{"compound": "L12 Pt3Ag", "space_group": "Pm-3m", "system": "-0.5% uniaxial strain along [110]", "method": "r2SCAN", "remark": "doubtful", "DOS within ~0.2 eV of EF [states/eV per atom]": 0.888}
{"compound": "trigonal Cu5AgRu2", "space_group": "#156", "system": "lattice parameters set to Ru2NiCu5 values", "method": "r2SCAN+rVV10", "remark": "doubtful: the average over energy may be far from the value at the Fermi level itself, and can even change the other way", "DOS within ~0.2 eV of EF [states/eV per atom]": 0.708}
{"compound": "tetragonal NiCo3Ru3", "space_group": "#107", "system": "biaxially strained by -4.5% in the (001) plane", "method": "r2SCAN", "DOS within ~0.2 eV of EF [states/eV per atom]": 1.022, "spin polarization near EF [%]": -14.21, "max. atomic spin moment ms [Bohr magnetons]": 2.019}
{"compound": "ErSH", "space_group": "P-6m2", "method": "LDA", "DOS within ~0.2 eV of EF [states/eV per atom]": 3.537, "Fermi velocity averaged over the Fermi surface [10⁵ m/s]": 0.322, "spin polarization near EF [%]": -97.14, "max. atomic spin moment ms [Bohr magnetons]": 2.769}
{"compound": "PtPd2Tl", "space_group": "P4/mmm", "method": "PBEsol", "DOS within ~0.2 eV of EF [states/eV per atom]": 0.892, "Fermi velocity averaged over the Fermi surface [10⁵ m/s]": 3.314, "shear modulus (VRH average) [GPa]": 44.13, "aggregate Young's modulus Y (VRH) [GPa]": 122.4, "single-crystal elastic constant C11 [GPa]": 215.9, "single-crystal elastic constant C12 [GPa]": 159.0}
{"compound": "fluorite-type iron disilicide", "system": "applied [110]–[001] shear of +4.5%", "method": "HSE06", "DOS within ~0.2 eV of EF [states/eV per atom]": 0.547, "Fermi velocity averaged over the Fermi surface [10⁵ m/s]": 6.907}
{"compound": "trigonal Sn3S3Se2Te", "space_group": "#156", "method": "LDA", "DOS within ~0.2 eV of EF [states/eV per atom]": 0.167}
{"compound": "monoclinic In4AuAg2", "space_group": "#12", "method": "LDA (VWN)", "DOS within ~0.2 eV of EF [states/eV per atom]": 0.398}
{"compound": "rhombohedral Al2Zr5C3", "space_group": "#166", "system": "lattice parameters set to Ti5Al2C3 values", "method": "PBEsol", "DOS within ~0.2 eV of EF [states/eV per atom]": 0.579}
{"compound": "tetragonal NbGe2 (niobium digermanide)", "space_group": "#139", "system": "biaxially strained by +0.75% in the (001) plane", "method": "LDA", "DOS within ~0.2 eV of EF [states/eV per atom]": 0.330, "Fermi velocity averaged over the Fermi surface [10⁵ m/s]": 6.673}
{"compound": "trigonal Mo2TiS4Te2", "space_group": "#156", "method": "HLE17", "DOS within ~0.2 eV of EF [states/eV per atom]": 0.493}
{"compound": "monoclinic PbHgCu2S3Se", "space_group": "#8", "method": "LDA", "DOS within ~0.2 eV of EF [states/eV per atom]": 0.271}
{"compound": "Cr3Mo3Ge2", "space_group": "R32", "method": "HSE06", "DOS within ~0.2 eV of EF [states/eV per atom]": 0.473}
{"compound": "tetragonal In2Os2LaB", "space_group": "#123", "method": "BEEF-vdW", "DOS within ~0.2 eV of EF [states/eV per atom]": 0.382}
{"compound": "monoclinic W2N3I3", "space_group": "#6", "method": "HSE06", "remark": "doubtful", "DOS within ~0.2 eV of EF [states/eV per atom]": 0.161}
{"compound": "cubic PtMnFe2", "space_group": "#225", "method": "revTPSS", "DOS within ~0.2 eV of EF [states/eV per atom]": 0.741, "Fermi velocity averaged over the Fermi surface [10⁵ m/s]": 3.203, "spin polarization near EF [%]": -52.48, "max. atomic spin moment ms [Bohr magnetons]": 3.107}